Calculated properties

wurtzite gallium nitride, complex of a Ga vacancy and a N vacancy, charge +3, spin 3/2, about Cs symmetry, nucleus: N with 4 Ga at 1.93 to 1.96 Å, 2.99 Å from the atom with the most spin, mean of 2 alike | DFT-HSE06 (remark: a state with opposed spins is lower; the ground state is unsure) | principal component of A(¹⁴N) with the smallest absolute value: 0.73 MHz | ¹⁴N HFC principal value Aii (second largest in magnitude): 0.75 MHz | ¹⁴N hyperfine A-tensor eigenvalue with the largest absolute value: 3.19 MHz | core-polarization correction to the ¹⁴N Fermi-contact hyperfine coupling: -0.77 MHz
substrate-free ZrO2 film 6 cation layers thick, cut parallel to the (010) plane of the monoclinic P21/c crystal, biaxially strained by +3%, no adsorbates | r2SCAN+rVV10 (remark: not checked against measurements) | magnitude of the cation off-centring relative to the anions, parallel to the surface, at the centre of the film: 0.154 angstrom | unsigned cation–anion polar displacement along the film normal at mid-thickness: 0.000 angstrom
amorphous In-Ga-Zn oxide (In:Ga:Zn = 1:1:4), Ga atom (bonded to 4 O at 1.82 to 1.88 Å), defect-free, quenched sample 1 | r2SCAN with semicore states (remark: such values missed their lab check; a learned potential made the glass) | ⁷¹Ga QCC (C_Q): 16.9 MHz
Ga2O3 with an amorphous structure, reaction Ga-O + H2O → Ga-OH + H-O of one molecule with one Ga-O bond, one bond selected for low E_product, r = 1.79 Å, θ(Ga–O–Ga) = 103°, nearest neighbors of attacked Ga: 4 O, of leaving O: 2 Ga | r2SCAN on r2SCAN+rVV10 geometries (remark: not checked against measurements; a learned potential made the glass; other bonds change too; the search is unsure in glasses with a metal) | pre-reactive complex energy relative to the separated reactants (free molecule and empty glass): -0.76 eV
a-InGaZnO4 at a low density of 5.24 g/cm³, Zn atom (bonded to 4 O; 3.39 Å from the defect) at interstitial H (charge +1; as a hydroxyl; nearest metals Ga at 2.3 Å, Zn at 2.6 Å, In at 2.6 Å, Zn at 3.1 Å and Zn at 3.4 Å) | HSE06 on r2SCAN geometries (remark: such values missed their lab check; a learned potential made the glass) | ⁶⁷Zn NQCC (C_Q): 26.0 MHz
reaction NH3* + Cl* → NH2* + HCl* on Si-terminated ZrSi2(021) (axes c < a < b) | harmonic transition-state theory on RPBE//rev-vdW-DF2 | log10(kf/s⁻¹) at 200 °C, per site at unit coverages: -0.1 | log10(kf/s⁻¹) at 300 °C, per site at unit coverages: 2.1 | log10(kf/s⁻¹) at 400 °C, per site at unit coverages: 3.7 | common logarithm of the rate constant of the back reaction in s⁻¹ per site, at 300 °C and unit coverages: 8.8
OH-terminated disordered RuO2 layer on Ru(0001) at 3.8 OH/nm², modelling native ruthenium oxide, reaction [C2H3O2]* + Hf(NMe2)4 → NMe2* + [C2H3O2]Hf(NMe2)3* (Hf(NMe2)4 = tetrakis(dimethylamido)hafnium) at a full inhibitor layer of acetic acid (bound by AcOH + OH* → C2H3O2* + H2O; 3.8 per nm²), in-plane cell area 1.57 nm² | rev-vdW-DF2//r2SCAN+rVV10 (remark: not checked against measurements; from a constrained structure, not a true saddle; its electronic state is in doubt; one patch of a glass that a learned potential made; other bonds change too) | transition-state level, with the zero of energy at the separated reactants: -0.90 eV
a-SiO2 surface, OH coverage 4.1 nm⁻², etch step (*O)2SiF2 + H2O(g) → (*O)SiF2(OH) + *OH (H2O breaking the Si-O back bond; once the site has reacted with 1 HF), starting geometry around one Si atom: Si-F bonds of 1.57 and 1.57 Å, Si-O bonds of 1.61 and 1.61 Å, in a cell of 1.45 nm² | transition-state theory on ωB97M-V//r2SCAN+rVV10 (remark: r2SCAN+rVV10 missed its lab check on barriers; a higher saddle may lie on the way; one patch of a glass that a learned potential made; one site of one small amorphous model; the surface is metastable, as it has a lower form) | log10 of the reaction rate per free site (s⁻¹) from the gas at 1 Torr and 250 °C: -6.8 | log10 of the reaction rate per free site (s⁻¹) from the gas at 1 Torr and 600 °C: -3.2 | log10(k/s⁻¹) from the adsorbed state at 25 °C: -13.5 | log10(k/s⁻¹) from the adsorbed state at 250 °C: -2.4 | log10(k/s⁻¹) from the adsorbed state at 600 °C: 3.6
SiCl3CH2CHCH2* -> SiCl2CH2CHCH2* + Cl* on PtSi(011) with Si termination, in the b < a < c setting | optB88-vdW//rev-vdW-DF2 (remark: not checked against measurements) | ΔE of reaction with adsorbates at infinite separation: -0.93 eV
the gas-phase dissociation Mo(O)EtCl → MoEtCl + O | ωB97M-V//ωB97X-D3(BJ) (remark: not checked against measurements; a ground state's spin is unsure) | 0 K bond dissociation energy: 6.25 eV
gas-phase DEA reaction VH2 + e⁻ → VH⁻ + H | ωB97M-V//ωB97X-D3(BJ) (remark: not checked against measurements) | thermochemical reaction threshold ΔE(0 K): 1.98 eV
amorphous Ta2O5 surface bearing 4.7 OH groups per nm², reaction HfI4 → HfI3* + I*, cell footprint 1.27 nm², gas pressure set to 10 Pa | transition-state theory on rev-vdW-DF2//r2SCAN+rVV10 (remark: this method missed its lab check on sticking probabilities; a lower path may exist; includes a surface proton's move; one patch of a glass that a learned potential made; the saddle covers only part of the step; the slab has a lower form; with estimated vibrations) | log10 of the forward rate constant from the adsorbed state (s⁻¹) at 250 °C: 3.0
N + Si system (two neutral atoms in free space), lowest electronic state found, classical scattering, repulsive part of the potential, vs. center-of-mass energy | scalar-relativistic PBE0 (remark: not checked against measurements; the basis may hold a barely bound electron too tightly) | momentum-transfer cross section at 3000 eV: 0.156 Å²
tetragonal (P42/nmc) Hf0.5Zr0.5O2 with Ti on 6.25% of the cation sites, stress-free, one quasi-random Hf15Zr15Ti2O64 cell | r2SCAN+rVV10 (remark: this method missed its lab check; the cell is held, and may deform if free; functionals disagree widely) | one third of the trace of the static dielectric tensor at fixed strain: 65.1 | smallest principal component of the clamped static dielectric tensor: 18.4 | intermediate principal value of the clamped static dielectric tensor: 74.7 | maximum principal static dielectric constant, strain-clamped: 102.1
gas-phase dissociative ionization e⁻ + IrCp(CO)(OH2) → Ir(CO)(OH2)⁺ + Cp + 2 e⁻ | B2GP-PLYP-D3(BJ)//ωB97X-D3(BJ) (remark: not checked against measurements) | thermochemical reaction threshold ΔE(0 K): 10.90 eV
Hg2Pt in No. 123, relaxed using the r2SCAN functional | r2SCAN+SOC (remark: the lattice has imaginary phonons at 295 K in one or more functionals) | resistivity–mean free path product for transport along a, constant-λ approximation: 12.0 ×10⁻¹⁶ Ω m² | ρ₀λ product along c (constant mean free path approximation): 18.9 ×10⁻¹⁶ Ω m² | resistivity-mean free path product ρλ in the constant-λ approximation (from the orientationally averaged conductivity): 13.6 ×10⁻¹⁶ Ω m²
amorphous In-Ga-Zn-O (In:Ga:Zn = 3:1:2), O atom (neighbours In at 2.12 Å (which has 5 O), Zn at 2.15 Å (4 O), In at 2.17 Å (6 O), In at 2.29 Å (6 O)), pristine, quenched model 6 | HSE06 ΔSCF on r2SCAN geometries (remark: not checked against measurements; a learned potential made the glass) | XPS chemical shift ΔEb of the O 1s level relative to its mean in the defect-free film: -0.07 eV
gaseous TiCl3(NHMe), name: trichloro(methylamido)titanium | CCSD(T)//ωB97X-D3(BJ) (remark: not checked against measurements) | vertical ionization potential: 9.97 eV | vertical EA: 1.50 eV | adiabatic electron affinity: 2.01 eV
R3m InGaZnO4 with 11.1% of the Ga atoms replaced by Ce (1.4×10²¹ cm⁻³), Ga and Zn on separate crystal planes, periodically arranged neutral dopants, cell fixed to the undoped r2SCAN one, spin-orbit interaction omitted | LAK on r2SCAN geometries (remark: not checked against measurements; dopant states pin the Fermi level, so the carrier count is an estimate) | M_tot per dopant: 0.92 μB | μ(Ce): 0.72 μB | local magnetic moment on the neighbors of Ce: -0.03 μB
the gas-phase reaction HfCp2Cl2 + SiH(OSiH3)3 → Hf(Si(OSiH3)3)Cp2Cl + HCl, second reactant: a molecular model of a hydride; surface modeled: silica | r2SCAN-D4//ωB97X-D3(BJ) (remark: not checked against measurements) | ΔrH(298 K): 156.9 kJ/mol
Pca2₁ HfO2 with 6.25% Al on cation sites, compensated by vacancies on 1.56% of O sites, (001)-oriented film at -3% epitaxial strain, biaxial, one Hf30Al2O63 special quasirandom structure, uniform switching through the Pbcm phase, oxygen ions passing through the cation planes | r2SCAN+rVV10 | average displacement of the anions with respect to the cations: 0.680 angstrom | path-averaged effective charge of an anion: -1.96 e
CH3CH adsorbed on Ni(111) | rev-vdW-DF2 | minimum bond length from adsorbed-species carbon to surface nickel: 1.91 angstrom | minimum bond length from adsorbed-species hydrogen to surface nickel: 1.65 angstrom | length of the longest C-H bond within the adsorbed species: 1.20 angstrom | d_C–C of the adsorbed species: 1.52 angstrom
amorphous In-Zn-O with In:Zn = 1:3, O atom (bonded to 2 In and 2 Zn; 3.05 Å from the defect) (the higher in shift of 2 such) at an O vacancy holding one H (charge +1; as H on metal; the missing O was bonded to 1 In and 3 Zn; nearest metals Zn at 2.0 Å, Zn at 2.0 Å, In at 2.4 Å, Zn at 2.4 Å and Zn at 3.2 Å) | DFT-r2SCAN (remark: not checked against measurements; a learned potential made the glass; without the cell's charged background, about 0.2 eV higher per unit of positive charge; with the core hole its sign may differ) | initial-state O 1s core-level shift (CLS) from the mean O binding energy in the defect-free film: -0.05 eV | initial-state O 1s core-level binding energy shift relative to the same atom in the defect-free structure: -0.04 eV
bcc Mo(110)/TiN(111)/bcc Mo(110) junction with 3 atomic layers of N-terminated rock-salt TiN, lowest layer listed first, matched at 10:9:10 surface cells, strain within 0.9%, close-packed rows parallel | r2SCAN + Landauer transport (remark: this method missed its lab check on sharp joins of pure metals; an idealized interface) | RA product: 2.34 fΩ m² | mean electron reflectivity: 72.8 % | Landauer conductance per unit area: 0.3106 ×10¹⁵ S/m²
ruthenium in No. 194, Sb_Ru at the (0001) I1 stacking fault | DFT-r2SCAN (remark: this method missed its lab check; the reference site may not be converged) | change in fault energy per 1% of sites, estimated for a dilute random solid solution: -24.7 mJ/m²
freestanding HfO2 membrane with (001) faces and 6 cation layers, derived from the polar oIII polymorph (Pca2_1), c as the polar axis, biaxial strain of +3%, OH⁻/H⁺ adsorbed on the positive/negative polar surfaces, 1 each per 28 Å² | HSE06 on r2SCAN+rVV10 geometries (remark: not checked against measurements) | γ_surf (mean of both faces, relative to the equally strained crystal and free H2O at 0 K): 1.24 J m-2 | energy relative to the bulk monoclinic (P21/c) phase without strain and free H2O at 0 K: 508.6 meV per cation | excess energy of the equally strained parent bulk over the zero-strain bulk monoclinic polymorph (P21/c): 149.7 meV per cation
RhCl(PF3)2(ads) → Rh(PF3)2(ads) + Cl(ads) on the Rh(211) surface | optB88-vdW//rev-vdW-DF2 (remark: the same calculation in rev-vdW-DF2 missed its lab check; a bond is so stretched that an adsorbate may be little more than its pieces; it probably has a faster way to split) | intrinsic activation energy of the surface step, from the adsorbed reactant: 0.07 eV
amorphous Ga-Zn-O with Ga:Zn = 2:1, O atom (neighbours Ga at 1.84 Å (which has 4 O), Ga at 1.85 Å (3 O), Zn at 1.97 Å (4 O); 2.59 Å from the defect) at an O vacancy (charge +1; the missing O was bonded to 2 Ga and 1 Zn; nearest metals Ga at 1.8 Å, Zn at 2.4 Å, Ga at 3.0 Å, Ga at 3.1 Å and Ga at 3.2 Å) | LAK on r2SCAN geometries (remark: not checked against measurements; a learned potential made the glass; this form is never the stable one in HSE06) | ¹⁷O isotropic hyperfine coupling constant: -62.7 MHz | ¹⁷O hyperfine principal value (smallest in magnitude): -50.5 MHz | intermediate-magnitude principal value of the ¹⁷O hyperfine tensor: -51.1 MHz | largest-magnitude principal value of the ¹⁷O hyperfine tensor: -86.4 MHz
Si3N4, recoiling N atom, β-Si3N4 structure, on a threefold axis, bonded to 3 Si, 182-atom cell at 0 K, kicked about 3° off [11-20], 22° from pointing at a bonded neighbour, on a line that passes 0.2 Å from the N atom 4.8 Å ahead, one trajectory after a recoil of 32.6 eV | RPBE on r2SCAN geometries (remark: not checked against measurements) | maximum potential energy along the trajectory relative to the perfect crystal: 23.89 eV
interstitial H near the interface between nitrided SiO2 and the polar faces of 4H-SiC, 4.9 Å into the 4H-SiC from interface 1, the Si face, (0001), of 4H-SiC against nitrided SiO2, bonded to 1 C + 1 Si at charge +1, bonded to 2 Si at charge -1 | DFT-HSE06 (remark: one site in one model; its depth differs with its charge; this method missed its lab check) | effective correlation energy U_eff at charge state 0: -1.59 eV
amorphous In-Ga-Zn-O (In:Ga:Zn = 1:3:2), Ga atom (neighbours O at 1.85, 1.85, 1.87 and 2.00 Å; nearest metal Ga at 2.91 Å), pristine, quenched model 2 | LAK ΔSCF on r2SCAN geometries (remark: not checked against measurements; a learned potential made the glass) | XPS chemical shift ΔEb of the Ga 2p level relative to its mean in the defect-free film: -0.14 eV
clean Si(001)-(2×1), reaction GeH2(g) → GeH2* (addition to dangling bonds; the Ge atom bridges the two sites) at the two atoms of one dimer (bare Si and bare Si), in-plane supercell area 2.36 nm² | HSE06-D3(BJ)//r2SCAN+rVV10 (remark: not checked against measurements) | reaction energy from separated reactants to product: -3.03 eV